DFT results

| Crystal | Space group | Functional | Calculated band gap E_g [eV] |
|---|---|---|---|
| monoclinic C5H12ClN3O2 | P21, no. 4 | HSE06 | 6.08 |
| vulcanite copper monotelluride | - | HSE06 | 0.00 |
| Ti2Pt2SnGe | Pm | HSE06 | 1.41 |
| trigonal CsKNpCl6 | P-31c, no. 163 | HSE06 | 3.57 |
| monoclinic KAgZrS3 | P21/m, no. 11 | HSE06 | 1.65 |
| monoclinic CoRuF5 | C2/c, no. 15 | r2SCAN+U | 0.81 |
| rhombohedral Na4CdP2 | R-3m, no. 166 | HSE06 | 1.46 |
| SrAg3Mn4O12 | Im-3 | HSE06 | 0.00 |